DFT results

r2SCAN meta-GGA predicts that hexagonal Cu3Au (space group P6_3/mmc) (same cell size and shape as PdCu3) has a mean nearest-neighbor separation of 2.534 angstrom and an average Au-site bond length (12 nearest neighbors) of 2.612 angstrom.
vdW-DF-cx predicts that tetragonal ZnMgZr2Sc8 (space group I4/mmm) has a density of states N(E) averaged over approximately EF ± 0.4 eV of 1.408 states/eV per atom.
r2SCAN+SOC gives tetragonal Mo2ZrCN2 (space group I4mm) a density of states N(E) averaged over approximately EF ± 0.2 eV of 0.407 states/eV per atom.
DFT (PBEsol) gives La2Al3Sn (space group Pmm2) a formation enthalpy of -0.55 eV atom⁻¹.